DFT results

Within rev-vdW-DF2, CH on CH<sub>3</sub>C/Ir(111) at a precoverage of 5.8 CH<sub>3</sub>C/nm² (simulation cell of 1.03 nm² in the surface plane) is found to have a closest C(ads)–Ir(surf) contact of 2.00 Å and a r(C–H) within the adsorbate of 1.10 Å.